Simulation summary

BiCs5Mo4O16 (space group No. 15), Bi on the Cs site, site 4e at 0 0.06 0.25; r2SCAN with HSE06 band edges (remark: further charges may be stable); number of singly occupied orbitals in the +3 charge state: 1
NbCo (space group Cmcm); DFT-r2SCAN (remark: The state that began with all its spins parallel has lost its moments, and lies 30 meV per spin above this order in r2SCAN, which is far less than parallel spins do in the model. So its spins don't follow the model, and none of these values can be relied on); Θ_CW: -318 K
Al4BaO7 (space group No. 15); DFT-r2SCAN; Fröhlich α (holes): 10.4
Ag3BiCd2O6 (space group No. 12); GW (G0W0@HSE06); calculated minimum direct band gap: 1.61 eV
GaSc2 (space group No. 194); DFT-r2SCAN; Curie temperature: 179 K
MgNiRhIn (space group F-43m); DFT-r2SCAN; K/μ: 3.14
ScIrAu2 (space group P4/mmm); DFT-r2SCAN; absolute value of the nuclear quadrupole coupling constant of iridium: 235 MHz; highest zero-field quadrupole resonance frequency of the Ir nuclei: 118 MHz; electric field gradient V_zz at Au: 16.9 ×10²¹ V/m²; EFG asymmetry (Au): 0.10; absolute value of the nuclear quadrupole coupling constant of gold: 223 MHz; highest zero-field quadrupole resonance frequency of the Au nuclei: 112 MHz
monolayer BiOI on Ti2CCl2; r2SCAN+rVV10 with HSE06 band edges (remark: this method failed a lab check: a barrier's change between two contacts, against spectra); n-type SBH: -0.133 eV
GeLi2O3 (space group No. 36), Li on the Ge site, in the growth that favours it most; r2SCAN with HSE06 band edges; formation energy E_f of the defect with charge 0 for a Fermi level at the top of the valence band: 3.09 eV; formation energy E_f of the defect with charge -1 for a Fermi level at the top of the valence band: 6.09 eV; formation energy E_f of the defect with charge -2 for a Fermi level at the top of the valence band: 10.17 eV; formation energy E_f of the defect with charge -3 for a Fermi level at the top of the valence band: 15.14 eV
AuSnTe3Y (space group No. 62); r2SCAN+rVV10; electric field gradient V_zz at Au: 20.3 ×10²¹ V/m²; EFG asymmetry (Au): 0.58; absolute value of the nuclear quadrupole coupling constant of gold: 268 MHz; highest zero-field quadrupole resonance frequency of the Au nuclei: 141 MHz
Co15Fe2Zr2 (space group No. 166); r2SCAN+SOC; Zr orbital moment for magnetization along the c axis: -0.035 μB; Fe orbital moment for magnetization along the c axis: 0.060 μB; orbital moment μ_L of Fe for spins parallel to the a axis: 0.061 μB
C3Lu2N6 (space group No. 167), at 300 K; DFT-r2SCAN; median mean free path (MFP) of heat-conducting phonons: 46 nm; median lifetime of the phonons responsible for heat conduction: 19 ps
MnNi5Pt6 (space group No. 65); r2SCAN+SOC; Mn orbital moment for magnetization along the c axis: 0.025 μB; orbital moment μ_L of Mn for spins parallel to the a axis: 0.033 μB
Ir2La3NiSn3 (space group No. 189); DFT-r2SCAN; EFG asymmetry (La): 0.08
CoFe3Pd12 (space group No. 123); DFT-r2SCAN; average Bader charge of Fe: 0.85 e; average Bader charge of Co: 0.55 e; average Bader charge of Pd: -0.26 e
FeLaN3 (space group No. 12); r2SCAN+SOC; orbital contribution to the Fe magnetic moment with spins oriented along [−0.99 0.03 1]: 0.033 μB; orbital contribution to the Fe magnetic moment with spins oriented along [0.54 −0.09 1]: 0.048 μB
FIO2 (space group No. 19); r2SCAN+rVV10; per-axis rms displacement of I atoms from equilibrium at 0 K: 0.036 angstrom; per-axis rms displacement of O atoms from equilibrium at 0 K: 0.064 angstrom; per-axis rms displacement of F atoms from equilibrium at 0 K: 0.070 angstrom
HfMn4Nb (space group No. 216); r2SCAN+SOC; m_orb(Hf) for M ∥ [110]: 0.013 μB; m_orb(Nb) for M ∥ [110]: -0.029 μB; m_orb(Mn) for M ∥ [110]: -0.008 μB; orbital contribution to the Hf magnetic moment with spins oriented along [−1 1 −0.87]: -0.014 μB; orbital contribution to the Nb magnetic moment with spins oriented along [−1 1 −0.87]: -0.024 μB; orbital contribution to the Mn magnetic moment with spins oriented along [−1 1 −0.87]: -0.005 μB
HfCuAu2 (space group Pmmn); DFT-r2SCAN; electric field gradient V_zz at Hf: 3.26 ×10²¹ V/m²; EFG asymmetry (Hf): 0.21; absolute value of the nuclear quadrupole coupling constant of hafnium: 265 MHz; highest zero-field quadrupole resonance frequency of the Hf nuclei: 56.6 MHz
CaH2O7P2 (space group No. 15), at 600 K; DFT-r2SCAN; lattice thermal conductivity: 2.1 W/(m·K); k_L (no isotope scattering): 2.1 W/(m·K); lattice thermal conductivity at a grain size of 100 nm: 1.9 W/(m·K); lattice heat diffusivity: 0.79 mm²/s; anharmonic linewidth/frequency (heat-capacity-weighted, %): 5.5
As2SnZn (space group No. 115); r2SCAN+rVV10; per-axis rms displacement of Zn atoms from equilibrium at 0 K: 0.049 angstrom; per-axis rms displacement of Sn atoms from equilibrium at 0 K: 0.039 angstrom; per-axis rms displacement of As atoms from equilibrium at 0 K: 0.042 angstrom
AuFe2Pd2 (space group No. 12); DFT-r2SCAN; EFG asymmetry (Pd): 0.13
Ca2O3Sr (space group No. 164), N incorporated on the O sublattice, site 1b at 0 0 0.5; r2SCAN with HSE06 band edges; zero-phonon line for hole capture in charge state -1: 2.50 eV; d_FC (hole capture, initial charge state -1): 0.96 eV; average vibrational quantum for hole capture by a center of charge -1: 51 meV; E_em (radiative h⁺ capture, initial charge -1): 1.54 eV
MnPdSe4Ti (space group No. 8); DFT-r2SCAN; F_vib including zero-point energy at 200 K: -1 meV/atom